La4Pd2Ag5 (space group P2/m)
functional: r2SCAN
smallest palladium–palladium separation d_min: 2.78 Å
nearest-neighbour Pd–Ag distance: 2.83 Å
smallest silver–silver separation d_min: 2.84 Å
nearest-neighbour La–Pd distance: 2.92 Å

AgHgI (space group Pm)
functional: r²SCAN+rVV10
effective mass of electrons: 0.27 m_e

Cu3Ni2Pd3 (space group Immm)
functional: r2SCAN
formation energy from the elements: 0.0 eV atom⁻¹

BaPaS4Tl (space group I4mm)
functional: r²SCAN+rVV10
effective mass of holes in the a–b plane: 1.4 m_e
mh* along c: 0.70 m_e